Formula  Space group  Case  Method  Remark  Result
Ba2TiSe4  I4/mmm  (100) surface, 7.4 Å film  DFT-r2SCAN  -  average distance from each atom to its closest neighbor 2.742 angstrom; slab thickness between the outermost nuclei 5.583 angstrom; closest atom–atom distance 2.366 angstrom
Co₂Ni₅Ir  I4/mmm  -  DFT-PBEsol  -  ΔEf 0.03 eV/atom
La₂CuO₄  Cmce  -  DFT-r2SCAN  -  DOS within ~0.4 eV of EF 0.138 states/eV per atom
H₃OBr  -  neutral oxygen vacancy defect in a sheet, 35-site supercell  DFT (LDA)  doubtful  IP 7.61 eV
HfZrTaS6  P312  neutral Ta interstitial, 27-atom cell  DFT (LDA)  -  DOS within ~0.4 eV of EF 0.370 states/eV per atom
In₅GaTeSe₅  Cm  two-dimensional crystal, 1 ML  SCAN  doubtful  electron affinity 4.24 eV
La₃YGa₄  P4/mmm  neutral lanthanum-on-yttrium antisite defect, 32-site supercell  DFT-r2SCAN  -  DOS within ~0.4 eV of EF 0.542 states/eV per atom
MgZn₂Te₃  C222₁  (110) slab, 17.7-Å-thick slab  PBEsol+U  doubtful: it includes the strain energy of another functional's geometry  specific surface energy 0.43 J/m2
Mg₇Sn  I4/mmm  (100) slab, 6.7-Å-thick slab  DFT-PBEsol  -  DOS within ~0.2 eV of EF 0.539 states/eV per atom
Pt₂Pd₇  P-31m  (11-20) slab, 4.8-Å-thick slab  DFT-r2SCAN  -  DOS within ~0.2 eV of EF 1.669 states/eV per atom
MgFe₂O₄  P2/m  substitutional cadmium on the iron site, substitution level 1/8  WC  -  total spin moment per cell 4 Bohr magnetons; largest local magnetic moment (spin contribution) 3.603 Bohr magnetons
LaPdSi  P213  Ba substituting for La, 25% Ba  DFT-r2SCAN  doubtful: the average over energy may be far from the value at the Fermi level itself, and can even change the other way  DOS within ~0.4 eV of EF 0.515 states/eV per atom
HgAs2  P-3m1  (11-20) surface, 11.1 Å film  optB88-vdW  doubtful: it includes the strain energy of another functional's geometry  specific surface energy 0.53 J/m2
Sr3Fe2SnO9  P-3  -  r2SCAN+rVV10  -  DOS within ~0.4 eV of EF 0.082 states/eV per atom; spin polarisation near the Fermi level 83.73 %; largest local magnetic moment (spin contribution) 3.356 Bohr magnetons
Ti5Al11  P4mm  neutral Ti vacancy (site 4 of 5), 32-atom cell, Ti-rich  SCAN  doubtful: it includes the strain energy of another functional's geometry  formation enthalpy 2.02 eV
AlTiSiN  P6₃mc  (10-10) slab, 9.8-Å-thick slab  DFT-r2SCAN  doubtful: the cells may differ in a second way, such as a distortion that only some of them made, so their differences needn't come from the stated change  specific surface energy 1.23 J/m2
Sc₃Ru₂IrAl₃  P-62m  (10-10) slab, 11.7-Å-thick slab  DFT-r2SCAN  -  work function 3.44 eV
La₂PdIn₂  C2/m  (110) slab, 11.2-Å-thick slab  DFT-r2SCAN  -  specific surface energy 0.93 J/m2
InGa₃AlP₅  Cm  -  PET-OMat-S (machine-learned potential)  -  frequency of the lowest Γ-point optical mode (negative values denote imaginary frequencies) 65.74 cm^-1
CaIn₂Ga₂  I4/mmm  neutral indium-on-gallium antisite defect, 25-site supercell  DFT-PBEsol  -  DOS within ~0.4 eV of EF 0.308 states/eV per atom
Mg₃HgSe₄  Pmn2₁  substitutional cadmium on the mercury site, substitution level 1/4  DFT-r2SCAN  -  lattice parameter along the a axis 8.498 angstrom; lattice constant b 7.359 angstrom; lattice constant c 6.914 angstrom; avg. dopant–NN distance (4 neighbors) 2.661 angstrom; ΔV/V (per-atom volumes) -0.137 %
TaVAl₆  P4/mmm  -  DFT-PBEsol  -  DOS within ~0.4 eV of EF 0.244 states/eV per atom; G_Hill 107.5 GPa; E_Hill 254.4 GPa; C11 250.3 GPa; C12 100.3 GPa; C13 54.79 GPa
Hf₂ZrSn₂S₁₀  Cm  -  r2SCAN50+SOC  -  calculated largest gap near EF 3.627 eV; calculated highest occupied to lowest unoccupied eigenvalue gap 3.627 eV
HfRu₃C  Pm-3m  -  rMS-RPBEl  -  DOS within ~0.4 eV of EF 0.303 states/eV per atom